[transition-state theory on r²SCAN+rVV10 (no better than guessing on published processes)] wurtzite CoO(0001) with 5.7 bridging OH per nm² (a model of cobalt's native oxide) versus methylated amorphous SiO2 (a model of SiOCH), with 2.8 Si-CH3 and 1.4 OH per nm², initial uptake of bis(ethylcyclopentadienyl)ruthenium with no inhibitor, precursor at 10 Pa (remark: this method missed its lab check on sticking probabilities; first steps on ideal surfaces, not a film's selectivity; one patch of a glass that a learned potential made; the limits are for a further step that takes 1 s or no time; the slab may have a lower form; this approach missed its lab check on selectivity; uptake on SiOCH may be too high; uptake on oxidised Co may be too high): lower bound of log10 of the oxidized-Co-to-SiOCH uptake-rate ratio at 150 °C = 11.7, upper bound of the log10 uptake-rate ratio of oxidised Co to SiOCH at 150 °C = 15.6